formula; space group; system; method; remark; mean phonon-defect scattering rate from the mass change alone (1.5 THz) [ns⁻¹]; mean phonon-defect scattering rate from the mass change alone (2 THz) [ns⁻¹]; mean phonon-defect scattering rate from the mass change alone (3 THz) [ns⁻¹]; mean phonon-defect scattering rate from the mass change alone (4 THz) [ns⁻¹]
wurtzite ZnO; P63mc, hexagonal; N_O, q = -1, n_def = 1 × 10²⁰ cm⁻³, no scattering by free carriers; PBEsol (partly with r2SCAN force constants) + T-matrix and Boltzmann transport; the same calculation in r2SCAN missed its lab check on dopants that give free carriers; 0.00077; 0.0024; 0.019; 0.015